Computed values

r2SCAN meta-GGA predicts that Al₂Hf₂Zr [P4/mbm] has an unscreened Drude plasma frequency ħω_p of 4.46 eV, a smallest eigenvalue of the unscreened plasma frequency tensor of 3.02 eV, a lowest plasmon energy of 16.83 eV, an α_s (opaque sample) of 46 %, a luminous transmittance T_lum for a 10 nm thin film of 35 % and a hyperbolic spectral bandwidth Δ(ħω) of 0.00 eV. r²SCAN+rVV10 predicts that ordered Hg₀.₅Cd₀.₅Po [R3m] has an interband contribution to ε_2 at 3 eV of 7.2 and an interband contribution to ε_2 at 5 eV of 6.5. r2SCAN meta-GGA gives Ca2MgRh5B2 [P4/mbm] a reflectance at 450 nm of 47 %, a reflectance at 550 nm of 49 %, a reflectance at 633 nm of 50 % and a reflectance at 650 nm of 51 %. r2SCAN meta-GGA predicts that Ti2PdCu2 [P4/nmm] has a ρλ figure of merit along the worst transport axis of 143 ×10⁻¹⁶ Ω m².